Computed values

Crystal & Space group & Theory & Bulk modulus [GPa] \\
\hline
LiCo2P3O10 & P21/m & r2SCAN+U & 114 \\